Within HSE06 on r2SCAN geometries, an O atom (bonded to 1 In and 3 Zn; 2.84 Å from the defect) at an O vacancy (charge 0; the missing O was bonded to 1 In, 1 Ga and 1 Zn; nearest metals Zn at 2.2 Å, In at 2.2 Å, Ga at 2.6 Å, Zn at 3.2 Å and Zn at 3.3 Å) in low-density amorphous InGaZnO4 (5.53 g/cm³) (remark: such values missed their lab check; a learned potential made the glass; it may ionize in a larger cell) is found to have a ¹⁷O quadrupole coupling C_Q (eQV_zz/h) of 2.95 MHz.
Within HSE06 ΔSCF on r2SCAN+rVV10 geometries, an In atom (bonded to 3 Cl, and to O of the surface) of intact adsorbed InCl3 on non-crystalline SiO2 carrying 4.1 OH per nm² of surface (surface concentration Γ = 0.69 nm⁻²) (remark: not checked against measurements; one small patch, and a learned potential made the glass; the surface is metastable, as it has a lower form) is found to have an In 3d5/2 CLS relative to In coordinated to 3 Cl in an isolated InCl3 molecule of -1.55 eV.